LaCu2Zn2 (No. 139)
functional: optB88-vdW
D(E) averaged from about 0.4 eV below to about 0.4 eV above EF: 0.642 states/eV per atom